Calculations on Mg$_2$Pd$_2$Sc (C2/m) with GGA-PBEsol yield an electronic DOS in a window of about ±0.2 eV centered on the Fermi energy of 0.483 states/eV per atom. With r²SCAN, we obtain for Ca$_2$CuO$_4$ (I4/mmm) an electronic DOS in a window of about ±0.2 eV centered on the Fermi energy of 0.254 states/eV per atom. Calculations on CoIn2 (P4/mmm) with BEEF-vdW yield an electronic DOS in a window of about ±0.2 eV centered on the Fermi energy of 0.736 states/eV per atom, an average electron speed at the Fermi level of 4.405 10⁵ m/s, a Hill shear modulus of 42.69 GPa, an E$_{VRH}$ of 109.0 GPa, a second-order elastic constant C$_{11}$ of 149.1 GPa and a second-order elastic constant C$_{12}$ of 31.35 GPa. Calculations on Ga$_2$Sb (P6$_3$/mmc) (ε_[0001] = +1.2%, uniaxial) with MVS yield an electronic DOS in a window of about ±0.2 eV centered on the Fermi energy of 0.339 states/eV per atom. Calculations on C$_4$HfTaV$_2$ (Cmmm) with r²SCAN+SOC yield an electronic DOS in a window of about ±0.2 eV centered on the Fermi energy of 0.488 states/eV per atom. Calculations on CSi$_5$ (I$\bar{4}$m2) ((001) in-plane biaxial strain of +1.5%) with GFN1-xTB (tight binding) yield an electronic DOS in a window of about ±0.2 eV centered on the Fermi energy of 0.051 states/eV per atom, a strain energy per atom of 4.204 meV atom⁻¹ and a half-trace of the in-plane stress tensor (compression negative) of 2.572 GPa. With HSE, we obtain for Hf$_2$Mo (Cmcm) (using the Ta$_2$Mo cell parameters) an electronic DOS in a window of about ±0.2 eV centered on the Fermi energy of 0.730 states/eV per atom. With GGA-PBEsol, we obtain for CuAg3 (P-6m2) an electronic DOS in a window of about ±0.2 eV centered on the Fermi energy of 0.295 states/eV per atom, a Hill shear modulus of 37.21 GPa, an E$_{VRH}$ of 101.5 GPa, a second-order elastic constant C$_{11}$ of 177.1 GPa, a second-order elastic constant C$_{12}$ of 110.6 GPa and a second-order elastic constant C$_{13}$ of 86.51 GPa.